DFT results

Within HSE, 1T-SnSe$_{2}$ (monolayer, free-standing), defect: Ti adatom (remark: depends on the cell's size; the same atoms are lower as another defect; not checked against measurements) is found to have a neutral defect formation energy (hcp titanium reference) of -0.71 eV. Within GGA-PBEsol, layered hexagonal AlN alloyed with Gd (8.33% of the cation sublattice), flat layers imposed (-2% biaxial strain relative to the wurtzite phase's (0001) plane, one Al$_{44}$Gd$_{4}$N$_{48}$ SQS cell) (remark: not checked against measurements) is found to have an energy relative to the wurtzite film of 541.1 meV per formula unit. Within r2SCAN+rVV10 on rev-vdW-DF2 geometries, an ordered monolayer of the carboxylic acid C12H22O2 (R-COOH → RCOO* + H*, R = undec-10-enyl, H* on a surface anion) on pristine Cu$_{2}$O(111) (3.23 molecules per square nanometre, with 1 in the computational cell) (remark: not checked against measurements; a non-stoichiometric surface may be more stable; protons moved, so the layer isn't quite the equation's product; includes a rearrangement of the surface) is found to have a reaction energy per molecule relative to the uncoated surface and gas-phase molecules (negative = favorable) of -2.38 eV. The reaction Cl* + PH3 → PH2* + HCl on Si(100)-(2×1) with two Cl per dimer, one on each dimer atom (lateral cell area: 1.18 nm²) was studied in r2SCAN+rVV10 (remark: this method missed its lab check on barriers), where its ΔE‡ (from the adsorbed state) equals 0.94 eV and its apparent activation energy relative to the separated reactants equals 0.80 eV. Within r²SCAN, interstitial H in amorphous InGaZnO4 of low density (5.53 g/cm³) (charge -1, as a hydroxyl whose O is bonded to In at 2.19 Å, In at 2.30 Å, with the next O 2.24 Å from H) (remark: a learned potential made the glass; this method's wavenumbers just missed their lab check) is found to have a ν_O-H (harmonic) of 3672 cm⁻¹, an O-H bond length of 0.970 angstrom and a net Bader charge of H of 0.56 e. Within harmonic transition-state theory on rev-vdW-DF2, H transfer from adsorbed SiH$_{3}$ to the Ni/Si-terminated NiSi(010) surface (unit cell with b < a < c) to give SiH$_{2}$* and H* (remark: this method missed its lab check on barriers) is found to have a 300 °C reverse rate constant per site at unit coverages, log10(k/s⁻¹) of 3.5. Within detailed balance with unit sticking on rev-vdW-DF2, CH2CHCCH adsorbed on Al-terminated Al3Ta(110) (remark: this method missed its lab check on binding energies) is found to have a log10 of the rate constant for desorption in s⁻¹ at 200 °C of -3.3, a log10 of the rate constant for desorption in s⁻¹ at 300 °C of 0.6 and a log10 of the rate constant for desorption in s⁻¹ at 400 °C of 3.4. the gas-phase dissociative electron attachment e⁻ + BF(NH3) → B(NH3) + F⁻ was studied in CCSD(T)//ωB97X-D3(BJ) (remark: not checked against measurements), where its thermodynamic threshold energy at 0 K equals 3.96 eV. A $\mathrm{B_{i}}$ center in zircon (ZrSiO$_{4}$) (most stable configuration on the diffusion path) was studied in HSE (remark: not checked against measurements), where its lowest principal elastic dipole moment at charge +3 and E$_{F}$ = E$_{v}$ (positive sign: defect expands the lattice) equals 2.6 eV, its intermediate principal component of the defect elastic dipole in charge state +3, Fermi energy at the valence-band maximum, positive for a defect that expands the host equals 7.9 eV and its largest eigenvalue of the defect force-dipole tensor at charge +3, with the Fermi level at the valence band edge (positive when the defect expands the lattice) equals 13.3 eV. A $\mathrm{Mo_{i}}$ center in corundum (alumina) was studied in HSE (remark: a lower state may be missing; less sure for a partly filled d or f shell; the host's gap may be too narrow; the guest may have taken a host atom's site; this method missed its lab check), where its charge-state transition level (4+/5+) referenced to the VBM equals 0.99 eV, its charge-state transition level (4+/5+) under the CBM equals 7.12 eV, its charge-state transition level (3+/4+) referenced to the VBM equals 2.27 eV, its charge-state transition level (3+/4+) under the CBM equals 5.84 eV, its charge-state transition level (2+/3+) referenced to the VBM equals 4.38 eV and its charge-state transition level (2+/3+) under the CBM equals 3.73 eV. The reaction Si-O + H2S → Si-SH + H-O of one molecule with one Si-O bond in amorphous SiO2 (at one 1.61 Å bond picked as typical, with the attacked Si bonded to 4 O, and the leaving O to 2 Si at an angle of 158° to the bond) was studied in r2SCAN on r2SCAN+rVV10 geometries (remark: the same calculation in r2SCAN+rVV10 missed its lab check on reaction energies; a learned potential made the glass), where its reaction energy ΔE referenced to the isolated molecule and the bare glass, negative if favorable equals 1.82 eV. Within HSE06 on r2SCAN geometries, the O atom (of those within 4 Å) whose 1s level changes most at an O vacancy (charge +2) in In$_{2}$O$_{3}$ with an amorphous structure (remark: such values missed their lab check; a learned potential made the glass; some sites aren't minima in HSE06; some sites include a lasting rearrangement of the glass) is found to have a mean magnitude of the ¹⁷O quadrupolar coupling constant C_Q over 16 sites of 3.55 MHz, a ¹⁷O C_Q magnitude (min of 16 sites) of 1.52 MHz, a largest absolute ¹⁷O NQCC (C_Q) of 16 oxygen sites of 6.50 MHz, a SD (1σ) of abs(C_Q) for ¹⁷O over 16 sites of 1.56 MHz, a size of the quadrupole coupling C_Q of ¹⁷O (mean over the 9 sites where it's bonded to 3 In) of 4.55 MHz and a size of the quadrupole coupling C_Q of ¹⁷O (mean over the 7 sites where it's bonded to 4 In) of 2.27 MHz. the gas-phase ligand exchange Cu(Me-amd) + Si2H6 → CuH + CH3NC(CH3)N(CH3)SiH2SiH3 (Me-amd: N,N'-dimethylacetamidinate) was studied in PW6B95-D3(BJ)//ωB97X-D3(BJ) (remark: not checked against measurements), where its ΔH$_{rxn}$ at 298 K equals -11.4 kJ/mol. Within r2SCAN+rVV10, regular Al-O bond near the a-Al$_{2}$O$_{3}$/a-InGaZnO$_{4}$ interface (0.1 Å into the amorphous InGaZnO4 from interface 1, total charge 0, reaction: Al-O + H2 → Al-H + H-O) (remark: one path at one site in one model; the bonds that change differ from those named; a doubtful saddle; no saddle lies above both ends; not checked against measurements) is found to have an E$_{TS}$ relative to neutral site + H$_{2}$(g) of 2.03 eV. the gas-phase ligand exchange CoCl2 + AlH3 → CoHCl + AlH2Cl was studied in r2SCAN-D4//ωB97X-D3(BJ) (remark: not checked against measurements), where its ΔH$_{rxn}$ at 298 K equals 0.3 kJ/mol. a free-standing (110) film of 6 cation layers cut from tetragonal (P42/nmc) Hf0.5Zr0.5O2 (indexed on a 3.6 × 3.6 × 5.2 Å cell, Hf and Zr in alternate planes, with 2 H2O taken up on each face per 26 Å² cell) was studied in one-shot HSE06 on r2SCAN+rVV10 orbitals and geometries (remark: this method missed its lab check; it may have no barrier to the lower form; sensitive to the arrangement of H; only metastable; the k-mesh can miss a band edge), where its IE from the bulk valence band edge (two-face mean) equals 6.75 eV. the gas-phase reaction SiHCl$_{3}$ + H$_{2}$O$_{2}$ → SiCl$_{3}$OOH + H$_{2}$ was studied in CCSD(T)//ωB97X-D3(BJ), where its ΔH$_{rxn}$ at 298 K equals -81.9 kJ/mol. the polar dissociation of an isolated C$_{2}$HCl$_{3}$ molecule to CCl$_{2}$CCl⁺ and H⁻ by electron impact (parent molecule: trichloroethylene) was studied in PBE0-D3(BJ)//ωB97X-D3(BJ) (remark: not checked against measurements), where its thermodynamic threshold energy at 0 K equals 12.74 eV. an adlayer of NO on Al/Ir-terminated IrAl(110) (1.02 nm² cell) was studied in rev-vdW-DF2 (remark: not checked against measurements; lies above a mixture of thinner and denser layers in rev-vdW-DF2), where its average adsorption energy per adsorbate at a coverage of 8.8 nm⁻² (negative if bound) equals -1.60 eV. Within r2SCAN on r2SCAN+rVV10 geometries, one CO molecule in OSG (SiCOH) with a Si-CH$_{2}$-Si to Si-O-Si ratio of 1:3 (Si$_{32}$C$_{16}$O$_{48}$H$_{32}$ cell) (lowest-energy site in one cell, centered 3.36 Å from the nearest atom of the pristine glass, shortest contact C–H 2.92 Å) (remark: not checked against measurements; the glass is a bond-switching model) is found to have a solution energy (relative to the free gas, negative if bound) of -0.12 eV. Within scalar-relativistic r2SCAN, a neutral Ar atom interacting with a neutral Co atom in vacuum (lowest electronic state found, head-on collision, vs. center-of-mass energy) (remark: not checked against measurements) is found to have an apsis of the collision at 300 eV of 0.691 angstrom, an apsis of the collision at 1000 eV of 0.4885 angstrom and an apsis of the collision at 3000 eV of 0.327 angstrom. Within PBE0-D3(BJ)//ωB97X-D3(BJ), the gas-phase abstraction TiCpCl3 + SiH3 → TiCpCl2 + SiH3Cl (remark: the same calculation in ωB97M-V missed its lab check on transition metals' reaction enthalpies) is found to have a ΔH$_{rxn}$ at 298 K of -105.2 kJ/mol. the gas-phase reaction AlMe(OH)2 → AlMe(OH) + OH was studied in r2SCAN-D4//PBE0-D3(BJ) (remark: not checked against measurements), where its bond dissociation energy at 298 K (as an enthalpy) equals 520.2 kJ/mol. The etch step (*Ge)SiI3 + HF(g) + H2O(g) → *GeH + H2O(g) + SiI3F(g) (HF breaking the last Si-Ge back bond, with H2O as the proton's relay) on Ge(111), with one H on each top Ge atom (1.25 nm² cell) was studied in r2SCAN+rVV10 (remark: this method missed its lab check on barriers; a higher saddle may lie on the way; the saddle covers only part of the step), where its intrinsic activation barrier (referenced to the adsorbed reactants) equals 1.68 eV, its E$_{TS}$ (relative to separated reactants) equals 0.83 eV and its E(TS) − E(adsorbed products) equals 2.03 eV. Within dielectric-dependent range-separated hybrid r2SCAN, Bi adsorbed on free-standing single-layer GaSe (remark: such values missed their lab check) is found to have a charge-state transition level (0/+) referenced to the VBM of 1.47 eV, a donor ionization energy (0/+) of 2.27 eV and an ε(+1/0) − E$_{vac}$ of -5.32 eV. Zr grown pseudomorphically on monolayer WS$_{2}$ was studied in r2SCAN+rVV10 (remark: this method missed its lab check on wetting), where its ΔE per atom for adding monolayer 1 from unstrained bulk metal (< 0 for wetting) equals 1.00 eV, its energy per atom to add ML 2, referenced to strain-free bulk metal equals -0.16 eV, its energy per atom to add ML 3, referenced to strain-free bulk metal equals 0.07 eV, its first-monolayer wetting energy per unit area relative to the bulk metal (negative = wetting) equals 1.84 J/m^2 and its E$_{b}$(1 ML) = (E$_{slab}$ + N E$_{atom}$ − E$_{ML}$/slab)/N equals 4.96 eV. Within rev-vdW-DF2, CH$_{3}$CH* dissociation to CH$_{3}$C* + H* on Si-terminated IrSi(011) (cell axes ordered b < a < c) is found to have a C-H bond length in the transition state (breaking bond) of 1.61 angstrom, a magnitude of the imaginary vibrational wavenumber at the saddle point, slab kept rigid of 765 cm⁻¹, a net adsorbate charge at the transition state from Bader analysis of -0.81 e and a change in forward activation energy on including zero-point energy of -0.15 eV. A Cl atom (in CH3Cl2Si; bonded to Si, and to Rh of the surface; one of 2 alike) of reacted SiMeCl3 (split into CH3Cl2Si (on Rh) and Cl (on Rh)) on pristine rhodium (111) substrate (adsorbate coverage of 1.01 per nm²) was studied in RPBE ΔSCF on r2SCAN+rVV10 geometries (remark: not checked against measurements; other products may be lower), where its core-level Cl 2p3/2 binding-energy shift (relative to Cl bonded to Si in gaseous SiMeCl3, after adding the adsorbate-free surface's work function) equals -2.15 eV. An O atom (bonded to 2 In and 2 Zn; 2.79 Å from the defect) at interstitial H (charge +1; as a hydroxyl; nearest metals Zn at 2.3 Å, In at 2.6 Å, In at 2.8 Å, In at 2.9 Å and Zn at 3.2 Å) in non-crystalline In-Zn oxide of metal composition In:Zn = 1:2 was studied in LAK on r2SCAN geometries (remark: such values missed their lab check; a learned potential made the glass), where its ¹⁷O quadrupolar coupling constant C_Q equals 2.45 MHz. Within transition-state theory on rev-vdW-DF2//r2SCAN+rVV10, the reaction O-H* + Ru(tmm)(CO)3 → O-Ru(CO)3(tmm·H)* (Ru(tmm)(CO)3 = tricarbonyl(trimethylenemethane)ruthenium) at a full inhibitor layer of trimethoxy(propyl)silane (bound by Si(nPr)(OMe)3 + H* → SiC5H13O2* + CH4O; 2.5 per nm²), less one molecule per cell, on amorphous HfO$_{2}$ surface with an OH density of 6.7 nm⁻² (1.19 nm² slab cell, gas phase at 10 Pa) (remark: not checked against measurements; one patch of a glass that a learned potential made; other bonds change too; with estimated vibrations) is found to have a log10 of the net turnover frequency in s⁻¹ at 150 °C, neglecting competing reactions of -12.4, a log10 of the net turnover frequency in s⁻¹ at 250 °C, neglecting competing reactions of -10.3 and a log10 of the net turnover frequency in s⁻¹ at 350 °C, neglecting competing reactions of -9.8. Within HSE, an adatom of I on free-standing monolayer h-BN (remark: not checked against measurements) is found to have a binding energy of the free neutral atom to the sheet (positive if bound) of 0.10 eV. CaAg2Ge2 (I4/mmm) (r2SCAN structure) was studied in GGA-PBEsol, where its ⟨v$_{F}$⟩ equals 9.09 ×10⁵ m/s.